Q: What does r²SCAN give for Ta (Im-3m) (relaxed shear on the (112) plane in the [-1-11] direction at a fixed hydrostatic pressure of −2 GPa, stress and strain measured from equilibrium at that pressure)?
A: The d(Ta–Ta) (most elongated Ta–Ta bond, shear strain γ = 0%) is 3.314 Å, the d(Ta–Ta) (most elongated Ta–Ta bond, shear strain γ = 1.4%) is 3.339 Å, the d(Ta–Ta) (most elongated Ta–Ta bond, shear strain γ = 3.5%) is 3.376 Å, the d(Ta–Ta) (most elongated Ta–Ta bond, shear strain γ = 7%) is 3.438 Å, the d(Ta–Ta) (most elongated Ta–Ta bond, shear strain γ = 10.5%) is 3.501 Å and the d(Ta–Ta) (most elongated Ta–Ta bond, shear strain γ = 14%) is 3.555 Å.